Computed values

| compound | symmetry | method | remark | result |
|---|---|---|---|---|
| KH2I | Pmmn | SevenNet-l3i5+D3(BJ) (machine-learned potential) | doubtful: it relaxed to a cell whose proportions differ from the given one's by over 8% | volume 30.6 Å3/atom |
| post-aragonite SrCO3 | Pmmn | HSE06 hybrid DFT | - | computed smallest valence-to-conduction band gap at the same k-point 6.719 eV; energy relative to the R3m phase 74.65 meV atom⁻¹ |
| TiCoPtAl | I-4m2 | r²SCAN-L | - | volume 13.7 Å3/atom |
| RbCd2BO3BrCl | R3 | r2SCAN meta-GGA | - | volume 26.4 Å3/atom |